Computed values

1. Sn-doped, O-deficient polar orthorhombic Pca2_1 HfO2 with Sn on 6.25% of cation sites and uncompensated vacancies on 1.56% of O sites, cell and ions relaxed to zero stress, single Hf30Sn2O63 SQS cell, single-domain state, 1 along the long axis, 3 along P measured from the fluorite phase: LDA (remark: not checked against measurements) elastic stiffness constant C11 396 GPa, elastic stiffness constant C22 388 GPa, elastic stiffness constant C33 383 GPa, elastic stiffness constant C23 129 GPa, elastic stiffness constant C13 119 GPa, elastic stiffness constant C12 153 GPa
2. hexagonal wurtzite Al0.75Sc0.25N with a cation-site Be fraction of 2.08% and an anion-site O fraction of 2.08%, cell and ions relaxed to zero stress, one Al35Sc12BeN47O SQS cell, single ferroelectric domain: r2SCAN+rVV10 (remark: not checked against measurements) elastic stiffness constant C11 325 GPa, elastic stiffness constant C12 146 GPa, elastic stiffness constant C13 128 GPa, elastic stiffness constant C33 243 GPa, elastic stiffness constant C44 106 GPa
3. polar orthorhombic (Pca21) HfO2 with Lu on 12.5% of the cation sites and Nb on 12.5% of the cation sites, stress-free, one quasi-random Hf24Lu4Nb4O64 cell, single domain, axis 1 the long one and 3 along the polarization as counted from fluorite: r2SCAN+rVV10 (remark: not checked against measurements) elastic stiffness constant C11 372 GPa, elastic stiffness constant C22 395 GPa, elastic stiffness constant C33 382 GPa, elastic stiffness constant C23 127 GPa, elastic stiffness constant C13 108 GPa, elastic stiffness constant C12 142 GPa
4. polar Pca2₁ phase of ZrO2 with 6.25 cat.% Al and compensating vacancies on 1.56% of O sites, one Zr30Al2O63 quasi-random supercell as a single-domain (001) film, equibiaxial strain of -3%, Voigt axes set with 1 on the long axis and 3 on the polarization vector counted from the fluorite structure: r2SCAN+rVV10 (remark: not checked against measurements) elastic stiffness constant C11 426 GPa, elastic stiffness constant C22 401 GPa, elastic stiffness constant C33 436 GPa, elastic stiffness constant C23 162 GPa, elastic stiffness constant C13 135 GPa, elastic stiffness constant C12 203 GPa
5. wurtzite AlN with 4.17% Ca and 2.08% Ta on the cation sublattice, cell and ions relaxed to zero stress, one Al45Ca2TaN48 SQS cell, single ferroelectric domain: HSE06 (remark: not checked against measurements) elastic stiffness constant C11 372 GPa, elastic stiffness constant C12 138 GPa, elastic stiffness constant C13 115 GPa, elastic stiffness constant C33 336 GPa, elastic stiffness constant C44 112 GPa
6. Si-doped, O-deficient polar orthorhombic Pca2_1 ZrO2 with Si on 6.25% of cation sites and uncompensated vacancies on 3.12% of O sites, cell and ions relaxed to zero stress, single Zr30Si2O62 SQS cell, single-domain state, 1 along the long axis, 3 along P measured from the fluorite phase: r2SCAN (remark: not checked against measurements) elastic stiffness constant C11 309 GPa, elastic stiffness constant C22 368 GPa, elastic stiffness constant C33 373 GPa, elastic stiffness constant C23 129 GPa, elastic stiffness constant C13 100 GPa, elastic stiffness constant C12 120 GPa
7. Hf0.5Zr0.5O2 (polar orthorhombic, Pca2_1) with La on 6.25% of cation sites and O-site vacancies of which 1.56% of O sites are compensating and 1.56% uncompensated, cell and ions relaxed to zero stress, single Hf15Zr15La2O62 SQS cell, single-domain state, 1 along the long axis, 3 along P measured from the fluorite phase: r2SCAN+rVV10 (remark: not checked against measurements; the gap is narrow, which makes responses unsure) elastic stiffness constant C11 357 GPa, elastic stiffness constant C22 360 GPa, elastic stiffness constant C33 356 GPa, elastic stiffness constant C23 120 GPa, elastic stiffness constant C13 109 GPa, elastic stiffness constant C12 140 GPa
8. hexagonal wurtzite AlN with a cation-site Si fraction of 2.08% and an anion-site C fraction of 2.08%, cell and ions relaxed to zero stress, one Al47SiCN47 SQS cell, single ferroelectric domain: LDA (remark: not checked against measurements) elastic stiffness constant C11 397 GPa, elastic stiffness constant C12 143 GPa, elastic stiffness constant C13 112 GPa, elastic stiffness constant C33 371 GPa, elastic stiffness constant C44 116 GPa
9. wurtzite GaN doped with 16.7% Er on the cation sites, cell and ions relaxed to zero stress, one Ga40Er8N48 SQS cell, single ferroelectric domain: HSE06 (remark: not checked against measurements) elastic stiffness constant C11 297 GPa, elastic stiffness constant C12 131 GPa, elastic stiffness constant C13 112 GPa, elastic stiffness constant C33 288 GPa, elastic stiffness constant C44 81 GPa
10. wurtzite AlN with Zn on 8.33% of the cation sites and O on 8.33% of the anion sites, stress-free, one quasi-random Al44Zn4N44O4 cell, single domain: r2SCAN (remark: not checked against measurements) elastic stiffness constant C11 381 GPa, elastic stiffness constant C12 133 GPa, elastic stiffness constant C13 105 GPa, elastic stiffness constant C33 370 GPa, elastic stiffness constant C44 113 GPa
11. hexagonal wurtzite GaN having Zn on 18.8% of its cation sites and compensating vacancies on 6.25% of its N sites, cell and ions relaxed to zero stress, one Ga39Zn9N45 SQS cell, single ferroelectric domain: HSE06 (remark: not checked against measurements) elastic stiffness constant C11 294 GPa, elastic stiffness constant C12 114 GPa, elastic stiffness constant C13 90 GPa, elastic stiffness constant C33 314 GPa, elastic stiffness constant C44 77 GPa
12. polar Pca2₁ phase of HfO2 with 3.12 cat.% Ba and compensating vacancies on 1.56% of O sites, one Hf31BaO63 quasi-random supercell as a single-domain (001) film, equibiaxial strain of +1%, Voigt axes set with 1 on the long axis and 3 on the polarization vector counted from the fluorite structure: r2SCAN+rVV10 (remark: not checked against measurements) elastic stiffness constant C11 334 GPa, elastic stiffness constant C22 369 GPa, elastic stiffness constant C33 365 GPa, elastic stiffness constant C23 114 GPa, elastic stiffness constant C13 93 GPa, elastic stiffness constant C12 113 GPa
13. polar orthorhombic (Pca21) HfO2 with Ti on 6.25% of the cation sites, one Hf30Ti2O64 quasi-random supercell as a single-domain (111) film, equibiaxial strain of -2%, Voigt axes set with 1 on the long axis and 3 on the polarization vector counted from the fluorite structure: LDA (remark: not checked against measurements) elastic stiffness constant C11 472 GPa, elastic stiffness constant C22 430 GPa, elastic stiffness constant C33 398 GPa, elastic stiffness constant C23 148 GPa, elastic stiffness constant C13 154 GPa, elastic stiffness constant C12 201 GPa
14. wurtzite ZnO doped with 33.3% Mg on the cation sites, (0001) film, εxx = εyy = +2%, single SQS cell (Zn32Mg16O48), single ferroelectric domain: PBEsol (remark: not checked against measurements) elastic stiffness constant C11 190 GPa, elastic stiffness constant C12 106 GPa, elastic stiffness constant C13 99 GPa, elastic stiffness constant C33 145 GPa, elastic stiffness constant C44 46 GPa
15. polar orthorhombic (Pca21) ZrO2 with Gd on 6.25% of the cation sites and compensating vacancies on 1.56% of the O sites, (001) film at -3% biaxial strain, one quasi-random Zr30Gd2O63 cell, single domain, axis 1 the long one and 3 along the polarization as counted from fluorite: r2SCAN+rVV10 (remark: not checked against measurements) elastic stiffness constant C11 406 GPa, elastic stiffness constant C22 394 GPa, elastic stiffness constant C33 436 GPa, elastic stiffness constant C23 168 GPa, elastic stiffness constant C13 137 GPa, elastic stiffness constant C12 217 GPa
16. O-deficient orthorhombic Pca2_1 ZrO2 with uncompensated vacancies on 1.56% of the O sites, -2% biaxially strained single-domain (111) film, Zr32O63 cell, axes 1 and 3 along the long axis and the fluorite-referenced polarization, respectively: PBEsol (remark: not checked against measurements) elastic stiffness constant C11 406 GPa, elastic stiffness constant C22 379 GPa, elastic stiffness constant C33 338 GPa, elastic stiffness constant C23 127 GPa, elastic stiffness constant C13 131 GPa, elastic stiffness constant C12 176 GPa